Compound; Case; Functional; Remark; Result
adsorbate-free NiAl(110); ordered monolayer of the thiol C11H25NS (R-SH → RS* + ½ H2, R = 11-aminoundecyl), 4.33 molecules per square nanometre, with 1 in the computational cell; rev-vdW-DF2; "this kind of calculation missed its lab check; such changes were mostly too negative"; overlayer-induced change in work function ΔW -2.49 eV
adsorbate-free TiN(100); ordered monolayer of the alcohol C8H18O (R-OH → RO* + ½ H2, R = octyl), 4.48 molecules per square nanometre, with 2 in the computational cell; r²SCAN+rVV10 on rev-vdW-DF2 geometries; "this kind of calculation missed its lab check; such changes were mostly too negative"; overlayer-induced change in work function ΔW 0.47 eV
bare Ir(111); ordered monolayer of the alcohol C12H26O (R-OH → RO* + ½ H2, R = dodecyl), 4.49 molecules per nm², 2 per cell; optB88-vdW on rev-vdW-DF2 geometries; "this kind of calculation missed its lab check; such changes were mostly too negative; noisy by about 0.05 eV"; overlayer-induced change in work function ΔW -1.44 eV
α-Al2O3(0001) hydroxylated to 15.3 bridge-bonded OH per nm²; ordered monolayer of the aminosilane C10H12F5NSi (O-H* + R-SiMe2(NMe2) → O-SiMe2R* + HNMe2, R = pentafluorophenyl), 2.04 molecules per square nanometre, with 2 in the computational cell; r²SCAN+rVV10 on rev-vdW-DF2 geometries; "this kind of calculation missed its lab check; such changes were mostly too negative"; ΔΦ (vacuum level shift, no band bending) 1.00 eV
adsorbate-free RuAl(110); ordered monolayer of the phosphonic acid C12H27O3P (R-PO(OH)2 → RPO3H* + ½ H2, R = dodecyl), 3.19 molecules per square nanometre, with 2 in the computational cell; r²SCAN+rVV10 on rev-vdW-DF2 geometries; "this kind of calculation missed its lab check; r2SCAN+rVV10's magnetism here may be an artefact; such changes were mostly too negative"; overlayer-induced change in work function ΔW -1.41 eV
OH-saturated 4H-SiC(0001), each outermost Si carrying one OH; ordered monolayer of the silanetriol C6H7F9O3Si (O-H* + R-Si(OH)3 → O-Si(OH)2R* + H2O, R = 1H,1H,2H,2H-perfluorohexyl), 3.49 molecules per square nanometre, with 2 in the computational cell; optB88-vdW on rev-vdW-DF2 geometries; "this kind of calculation missed its lab check; on the hexagonally stacked one of this polytype's two terraces; such changes were mostly too negative; the silanes aren't cross-linked; the uncoated slab has two close forms, which differ in work function"; ΔΦ (vacuum level shift, no band bending) 1.38 eV
bare Pd(111); ordered monolayer of the thiol C10H5F17S (R-SH → RS* + ½ H2, R = 1H,1H,2H,2H-perfluorodecyl), 2.54 molecules per nm², 1 per cell; optB88-vdW on rev-vdW-DF2 geometries; "this kind of calculation missed its lab check; r2SCAN+rVV10's magnetism here may be an artefact; such changes were mostly too negative; noisy by about 0.05 eV"; overlayer-induced change in work function ΔW -0.28 eV
adsorbate-free Cu(110) surface; ordered monolayer of the amine C10H6F17N (R-NH2 → RNH2*, R = 1H,1H,2H,2H-perfluorodecyl), 2.79 molecules per square nanometre, with 1 in the computational cell; optB88-vdW on rev-vdW-DF2 geometries; "this kind of calculation missed its lab check; such changes were mostly too negative; noisy by about 0.05 eV; a thicker slab binds a little more weakly"; overlayer-induced change in work function ΔW -1.02 eV
bare WC(0001), ending in W; ordered monolayer of the amine C10H6F17N (R-NH2 → RNH2*, R = 1H,1H,2H,2H-perfluorodecyl), 3.42 molecules per square nanometre, with 1 in the computational cell; optB88-vdW on rev-vdW-DF2 geometries; "this kind of calculation missed its lab check; such changes were mostly too negative; noisy by about 0.05 eV"; overlayer-induced change in work function ΔW -1.33 eV
bare rutile GeO2(110); ordered monolayer of the thiol C4H10S (R-SH → RS* + H*, R = butyl, H* on a surface anion), 2.8 molecules per nm², 1 per cell; rev-vdW-DF2; "this kind of calculation missed its lab check; sensitive to the slab's thickness; such changes were mostly too negative"; ΔΦ (vacuum level shift, no band bending) -1.75 eV
adsorbate-free AlN(10-10); ordered monolayer of the phosphonic acid C4H11O3P (R-PO(OH)2 → RPO3H* + H*, R = butyl, H* on a surface anion), 2.59 molecules per square nanometre, with 2 in the computational cell; BEEF-vdW on rev-vdW-DF2 geometries; "this kind of calculation missed its lab check; such changes were mostly too negative; protons moved, so the layer isn't quite the equation's product"; ΔΦ (vacuum level shift, no band bending) 1.12 eV
uncovered (110) surface of SnO2 with the rutile structure; ordered monolayer of the phosphonic acid C11H26NO3P (R-PO(OH)2 → RPO3H* + H*, R = 11-aminoundecyl, H* on a surface anion), 4.66 molecules per square nanometre, with 2 in the computational cell; optB88-vdW on rev-vdW-DF2 geometries; "this kind of calculation missed its lab check; sensitive to the slab's thickness; such changes were mostly too negative; not every molecule is bonded to the surface; a proton has passed between the heads, so the equation gives their average form"; ΔΦ (vacuum level shift, no band bending) -1.75 eV